DFT results

compound	symmetry	system	functional	IP [eV]
ordered In0.2Al0.8As0.8Sb0.2	R3m	(11-20) facet, d_slab = 6.2 Å	HISS	5.75
In5NP2Sb2	R3m	(11-20) facet, d_slab = 8.4 Å	DFT-PBEsol	4.92
ScAgTe2	P-421m	(100) facet, d_slab = 13.4 Å	BEEF-vdW	5.47
ordered In0.5Ga0.5P0.5Sb0.5	Pmm2	(100) facet, d_slab = 18.9 Å	sX-LDA	4.82
HgZn2Se2Te	P3m1	(11-20) surface, 8.4 Å film	DFT (LDA)	5.65
MgCd2S3	Cmc21	(100) surface, 18.4 Å film	r²SCAN+D3(BJ)	6.62
RbVO3	Pbcm	(010) facet, d_slab = 5.7 Å	DFT-r2SCAN	6.45
Fr2Na3I5	C2/m	(010) surface, 4.9 Å film	HSE03	5.82
LaPdP	P63/mmc	(11-20) facet, d_slab = 8.5 Å	HISS	3.41
laurionite-type BaHOCl	-	(010) facet, d_slab = 4.8 Å	DFT-PBEsol	5.97
ordered In0.5Al0.5P0.5Sb0.5	P3m1	(11-20) facet, d_slab = 6.3 Å	mBEEF	5.42
Cs2TlVSe4	I-42m	(100) facet, d_slab = 12.7 Å	DFT-HSE06	5.67
Rb2CdFCl3	Immm	(100) facet, d_slab = 11.1 Å	DFT-HSE06	6.78
ordered Mg0.5Hg0.25Zn0.25Se	I-42m	(100) facet, d_slab = 14.8 Å	DFT-PBEsol	5.69
Ba2BiSbO6	C2/m	(010) surface, 12.0 Å film	DFT-r2SCAN	5.23
Ga2GeTe	I-42d	(110) surface, 4.2 Å film	DFT-PBEsol	5.02